Calculated properties

Au6 Ga1 Si1 Sr4 (space group Fmm2) by AM05 (remark: doubtful: it includes the strain energy of another functional's geometry) -> mixing enthalpy with respect to Pmm2 Sr2Au3Ga and Pmm2 Sr2Au3Si -2.580 meV atom⁻¹